First-principles data

bond scission of adsorbed CH₃CH₂CHC that gives CH₂CH₂CHC* and H* on ruthenium (0001) by harmonic transition-state theory on optB88-vdW//rev-vdW-DF2 (remark: the same calculation in rev-vdW-DF2 missed its lab check on barriers) -> log10 k_fwd (s⁻¹) at 200 °C 5.6, log10 k_fwd (s⁻¹) at 300 °C 6.8, log10 k_fwd (s⁻¹) at 400 °C 7.6, log10(k_rev/s⁻¹) at 300 °C, per site at unit coverages 6.8
H scission step AlH₂(N(CH₃)₂)* → AlH(N(CH₃)₂)* + H* on the (110) facet of Mo by harmonic transition-state theory on RPBE//rev-vdW-DF2 -> log10 k_fwd (s⁻¹) at 200 °C 12.7, log10 k_fwd (s⁻¹) at 300 °C 12.7, log10 k_fwd (s⁻¹) at 400 °C 12.7, log10 of the reactive sticking coefficient at 300 °C 0.0